Computed values

## near-interfacial O_i defect in an a-HfO$_2$/a-In$_3$GaZn$_2$O$_8$ stack, amorphous In$_3$GaZn$_2$O$_8$ layer, 5.4 Å away from interface 2, bonded to 2 oxygen when the charge is +2, and to 2 indium and 1 zinc when it is -2
TASK results
remark: one site in one model; one charge is only metastable; the glass itself may hold the carrier; its depth differs with its charge; the same calculation in HSE06 missed its lab check
ε(+2/+1) − E$_{VBM}$, a-In$_3$GaZn$_2$O$_8$: -0.18 eV
ε(+2/0) − E$_{VBM}$, a-In$_3$GaZn$_2$O$_8$: -0.29 eV
ε(+1/0) − E$_{VBM}$, a-In$_3$GaZn$_2$O$_8$: -0.40 eV